Relaxed structures from a DFT study of these cases:
- atomic Cl on the Si-terminated C49-TiSi2(021) surface; axes a < c < b, 1.2 Cl atoms/nm²
- subsurface interstitial Cl under the Si-terminated C49-TiSi2(021) surface; axes a < c < b, 1.2 Cl atoms/nm²
- inward diffusion of Cl at the Si-terminated C49-TiSi2(021) surface; axes a < c < b, 1.2 Cl atoms/nm²
- outward diffusion of Cl at the Si-terminated C49-TiSi2(021) surface; axes a < c < b, 1.2 Cl atoms/nm²
- the transition state for diffusion of Cl into the Si-terminated C49-TiSi2(021) surface; axes a < c < b, 1.2 Cl atoms/nm²

They can include metastable forms, forms that only their symmetry keeps from distorting, and reference structures, such as a clean host or a free molecule. Many lattices were held, and may come from another functional. Learned potentials proposed many of the starting structures, and made any amorphous part.

A slab (1 Cl, 48 Si and 24 Ti atoms), relaxed in rev-vdW-DF2 with the first 24 atoms held:
73
Lattice="9.3262 0 0 -3.2944 8.7249 0 0 0 25.3" pbc="T T F"
Si 5.663 0.383 5.5
Si 7.674 3.291 5.5
Si 0.358 6.2 5.5
Si 3.088 2.163 5.871
Si 5.099 5.072 5.871
Si -2.217 7.98 5.871
Ti 8.273 0.728 6.526
Ti 0.958 3.636 6.526
Ti 2.968 6.545 6.526
Ti 5.544 2.615 6.798
Ti -1.771 5.523 6.798
Ti 0.239 8.431 6.798
Si 1.403 1.179 7.454
Si 3.414 4.087 7.454
Si 5.425 6.996 7.454
Si 6.144 0.051 7.824
Si 8.154 2.959 7.824
Si 0.839 5.868 7.824
Si 4.296 1.328 8.66
Si 6.307 4.237 8.66
Si -1.009 7.145 8.66
Si 9.037 0.2 9.031
Si 1.721 3.109 9.031
Si 3.732 6.017 9.031
Ti 6.909 1.668 9.697
Ti -0.401 4.586 9.716
Ti 1.598 7.483 9.718
Ti 2.173 0.646 10.001
Ti 4.196 3.549 10.01
Ti 6.198 6.463 10.001
Si 0.042 2.119 10.626
Si 2.061 5.025 10.64
Si 4.066 7.928 10.62
Si 4.769 0.992 10.995
Si 6.792 3.908 10.99
Si -0.567 6.841 11.005
Si -2.405 8.108 11.842
Si 2.955 2.264 11.861
Si 4.971 5.162 11.871
Si 7.665 1.116 12.199
Si 0.369 4.045 12.225
Si 2.38 6.965 12.22
Ti 5.571 2.605 12.858
Ti -1.726 5.526 12.888
Ti 0.238 8.384 12.908
Ti 0.812 1.61 13.106
Ti 4.802 7.397 13.121
Ti 2.856 4.487 13.161
Si 8.015 2.99 13.787
Si 5.991 0.129 13.85
Si 0.792 5.936 13.874
Si 3.507 1.896 14.185
Si 5.517 4.806 14.209
Cl -1.517 7.509 14.581
Si 8.885 0.304 14.951
Si 1.655 3.154 15.012
Si 3.666 6.06 15.037
Si -0.909 4.827 15.329
Si 6.341 2.055 15.471
Si 1.116 7.869 15.581
Ti 2.26 0.697 16.014
Ti 4.195 3.563 16.051
Ti 6.223 6.432 16.074
Ti -0.486 2.457 16.248
Ti 1.504 5.329 16.339
Ti 3.555 8.312 16.287
Si 6.735 3.974 17.047
Si 4.762 1.067 17.06
Si 1.913 2.945 17.334
Si 9.135 0.09 17.406
Si 3.906 5.901 17.36
Si -0.895 5.707 17.56
Si -1.472 7.91 18.078
